First-principles data

- CaF8HfLi2 (space group I-4): r2SCAN B/G ratio 2.54, longitudinal sound velocity v_L 5.19 km s⁻¹, transverse sound velocity 2.64 km s⁻¹, Debye velocity 2.95 km s⁻¹, Debye temperature θ_D 392 K, κ_L,min 1.2 W m-1 K-1
- NNiY3 (space group Cmcm): r2SCAN calculated energy gap 0.00 eV